DFT results

Crystal & Symmetry & System & Method & Remark & Result \\
\hline
hexagonal Ca$_3$LiK$_5$Ge$_6$As$_{12}$ & P-62m, hexagonal & - & r²SCAN & - & density 3.70 g/cm³; energy above competing phases 199 meV/atom; cohesive energy 3.01 eV/atom \\
tetragonal TaIrO$_4$ & I4$_1$md, tetragonal & - & r²SCAN & - & energy of formation -2.06 eV/atom \\
tetragonal Be$_3$Cu$_2$O$_5$ & I-4m2, tetragonal & (103) slab & r²SCAN+U & may be polar & surface energy 1.44 J/m2 \\
rhombohedral Ta$_9$N$_4$ & R-3m, rhombohedral & (01-12) slab & r²SCAN & - & surface energy 2.96 J/m2 \\
hexagonal Ga$_3$Ir$_2$La & P6/mmm, hexagonal & - & r²SCAN & - & energy of formation -0.63 eV/atom \\
InTaO2 & P63/mmc & - & r²SCAN+rVV10 & with most of the surface rearranged & mean surface energy of the equilibrium shape 1.10 J/m²; share of the equilibrium shape on its main form of face 36 %; flatness of the equilibrium shape 1.57; elongation of the equilibrium shape 1; sphericity of the equilibrium shape 0.92; formation energy of a 5 nm particle -1.959 eV per atom \\
hexagonal Sn$_3$La$_5$Se & P6$_3$/mcm, hexagonal & (11-22) slab & LDA & - & surface energy 0.93 J/m2 \\
orthorhombic NiK$_2$S$_2$ & Immm, orthorhombic & neutral vacancy on the S sublattice & r²SCAN & - & change of the net moment by a vacancy 0.00 μB \\
trigonal W$_3$ZrScC$_5$ & P3m1, trigonal & dilute Cu impurity & r²SCAN & - & heat of solution of Cu 2.81 eV; heat of solution of Cu at saturation 2.81 eV; change of volume by one atom of Cu 10.3 Å³; excess of the heat at saturation over that from the element 0.00 eV \\
trigonal In$_3$SbSe$_3$ & P3m1, trigonal & - & HSE06 & - & theoretical least direct gap 0.66 eV; theoretical band gap with spin-orbit coupling 0.39 eV \\
cubic potassium molybdate (K$_2$MoO$_4$) & Fd-3m, cubic & - & DD-r²SCANH with spin-orbit coupling & - & excess of the least direct gap over the band gap by DD-r2SCANH 0.04 eV \\
trigonal AuPdMo$_4$N$_2$ & P-3m1, trigonal & (0001) slab & r²SCAN & - & work function 5.07 eV \\